Computed values

When As3Be3Ho in No. 148 is calculated with r2SCAN, the avg. Bader vol. (Ho) is 15.8 Å^3, the avg. Bader vol. (Be) is 2.7 Å^3 and the avg. Bader vol. (As) is 33.4 Å^3.
When the 119Sn Mössbauer parameters of O2Se2SnSr2 in No. 12 is calculated with r2SCAN, the δ(Sn) relative to CaSnO3 or SnO2 is 0.90 mm/s, the Mössbauer quadrupole splitting of tin is 1.97 mm/s, the Vzz at the Sn nucleus is -23.8 ×10²¹ V/m² and the asymmetry parameter of the electric field gradient at Sn is 0.01.
When SbSn2Te in No. 141 is calculated with r2SCAN+rVV10, the Vzz at the Te nucleus is -7.24 ×10²¹ V/m² and the asymmetry parameter of the electric field gradient at Te is 0.00.
When La8RuPd2C in P2/m is calculated with r2SCAN, the absorption cross section per unit volume of a small sphere in water from 400 to 700 nm is 19 μm²/μm³ and the absorption cross section per unit volume of a small sphere in water from 700 to 1350 nm is 6.4 μm²/μm³.
We ran HSE06 on As25Ga27N2 in No. 1 and found that its theoretical Eg (with SOC) is 0.78 eV.
When Ag2Cl9PuRb3 in No. 12 is calculated with r2SCAN+U, the mean Bader charge on rubidium atoms is 0.89 e, the mean Bader charge on silver atoms is 0.69 e, the mean Bader charge on plutonium atoms is 2.18 e and the mean Bader charge on chlorine atoms is -0.69 e.
We ran r2SCAN on V2Ni9Sn in P4/mmm and found that its worst-axis resistivity scaling figure of merit ρ0 × λ is 46.9 ×10⁻¹⁶ Ω m² and its transport spin polarization is 14 %.
We ran r2SCAN + spin-orbit coupling on CdNaS3Sb in No. 15 and found that its valence-band spin splitting is 0.00 meV, its spin-splitting coefficient αVB is 0.00 eV Å, its spin-orbit-induced spin splitting in the conduction band is 0.00 meV and its CB spin-splitting coefficient α is 0.00 eV Å.
When F4NpO2Tl2 in No. 12 is calculated with r2SCAN, the E(VB) − E(VB−1) in the spin channel of the valence-band maximum is 0.85 eV and the separation of the valence-band edges of the two spin channels is 0.72 eV.
When AgO8RbRu2 in No. 12 is calculated with r2SCAN, the shortest Ru–O bond length is 1.73 Å, the shortest Ag–O bond length is 2.18 Å and the shortest Rb–O bond length is 2.89 Å.
We ran r2SCAN on Ge2Ir2NbTa in No. 6 and found that its CBM effective mass is 0.30 m_0.
When Sn2V in No. 180 is calculated with r2SCAN, the magnetic moment per atom is 0.0 Bohr magnetons per atom.
When B7Co4Ta3 in No. 63 is calculated with r2SCAN, the formation energy is -0.6 eV atom⁻¹.
When C2PTe3Y6 in No. 12 is calculated with r2SCAN, the Fermi-level density of states g(EF) in the presence of SOC is 0.24 per eV per atom.
When AsPd6Sc in No. 123 is calculated with r2SCAN, the bare Drude plasma energy is 3.44 eV, the minimum unscreened plasma energy over polarizations is 3.37 eV, the total solar absorptance of an opaque surface is 42 %, the T_lum (film thickness 10 nm) is 15 %, the spectral width of the hyperbolic regime is 0.00 eV and the average imaginary part of the interband relative permittivity (800–2500 nm) is 36.
We ran r2SCAN on Sc3Cu2 in P4/mbm and found that its worst-axis resistivity scaling figure of merit ρ0 × λ is 23.1 ×10⁻¹⁶ Ω m² and its transport spin polarization is -2 %.
When BaCuSi3Sr in No. 69 is calculated with r2SCAN, the stiffness matrix element C11 is 151 GPa, the stiffness matrix element C12 is 27.6 GPa, the stiffness matrix element C13 is 30.2 GPa, the stiffness matrix element C22 is 110 GPa, the stiffness matrix element C23 is 23.5 GPa and the stiffness matrix element C33 is 149 GPa.
We ran r2SCAN+U on huntite-type B4Fe3O12Tb and found that its mean Bader charge on terbium atoms is 2.29 e, its mean Bader charge on iron atoms is 2.02 e, its mean Bader charge on boron atoms is 2.42 e and its mean Bader charge on oxygen atoms is -1.50 e.
When ErB2C2 in P4/mbm is calculated with r2SCAN, the PDOS(EF) of erbium 5d orbitals per eV per atom of Er is 0.47, the PDOS(EF) of boron 2p orbitals per eV per atom of B is 0.092 and the PDOS(EF) of carbon 2p orbitals per eV per atom of C is 0.063.
We ran HSE06 on Br6MnPb2 in No. 12 and found that its maximum absolute site-projected moment within Mn spheres is 4.57 μ_B.
We ran r2SCAN on Ga2IrLaPt in No. 129 and found that its atomic volume is 19 Å3/atom.
When LiPmS2 in No. 166 is calculated with r2SCAN shifted to the HSE06 gap, the ordinary refractive index at 589 nm is 2.52 and the refractive index along the c axis at 589 nm is 2.40.
When Ba5OSb2Se in No. 123 is calculated with r2SCAN+rVV10, the electron density-of-states effective mass is 0.34 m_0, the NC (300 K) is 4.9e+18 cm^-3, the energy of the next conduction band above the lowest one is 0.28 eV, the hole mass is 0.36 m_0, the hole DOS mass mdh is 0.88 m_0 and the valence-band effective DOS at 300 K is 2.1e+19 cm^-3.
When AlLaMg in No. 74 is calculated with r2SCAN, the avg. Bader vol. (La) is 26.9 Å^3, the avg. Bader vol. (Mg) is 10.6 Å^3 and the avg. Bader vol. (Al) is 35.3 Å^3.
We ran r2SCAN on MgNbPd6 in No. 123 and found that its shear modulus is 73.4 GPa, its Young's modulus E is 193 GPa, its Poisson ratio (ν) is 0.31, its calculated density is 10.3 g cm⁻³, its bulk modulus under hydrostatic loading is 170 GPa and its universal anisotropy is 0.81.
We ran r2SCAN on CuMgRh2 in No. 12 and found that its intensity reflection coefficient at 450 nm is 59 %, its intensity reflection coefficient at 550 nm is 65 %, its intensity reflection coefficient at 633 nm is 66 % and its intensity reflection coefficient at 650 nm is 66 %.
We ran r2SCAN on GaHfNi6 in No. 123 and found that its Vzz at the Hf nucleus is 3.41 ×10²¹ V/m², its asymmetry parameter of the electric field gradient at Hf is 0.00, its abs(CQ) for Hf is 278 MHz, its maximum hafnium nuclear quadrupole resonance (NQR) frequency is 59.5 MHz, its Vzz at the Ga nucleus is -0.20 ×10²¹ V/m² and its asymmetry parameter of the electric field gradient at Ga is 0.00.
When F8Mg2NiSr in No. 65 is calculated with r2SCAN+U shifted to the HSE06 gap, the static index of refraction (electronic only) is 1.43, the ε_inf is 2.06, the n(589 nm) is 1.44, the long-wavelength refractive-index anisotropy is 0.016, the 589 nm birefringence is 0.017 and the reciprocal dispersive power is 95.
We ran r2SCAN+rVV10 on O2S3Sb3 in No. 139 and found that its interband contribution to ε2 at 3 eV is 8.4 and its interband contribution to ε2 at 5 eV is 12.
When Br4CdCsTl in No. 11 is calculated with r2SCAN+rVV10, the centre of gravity of the occupied Cd 4d states with respect to the top of the valence band is -7.33 eV, the Br 4p electron count per atom (filled states) is 5.6 and the centre of gravity of the occupied Br 4p states with respect to the top of the valence band is -1.32 eV.
When V4InAl in P4/mmm is calculated with r2SCAN, the N(EF) is 1.10 per eV per atom.
When K2MoOS3 in Pnma is calculated with r2SCAN+rVV10, the hole effective mass along the b axis is 0.99 m_0, the hole effective mass along the a axis is 2.1 m_0 and the hole eff. mass (c direction) is 7.5 m_0.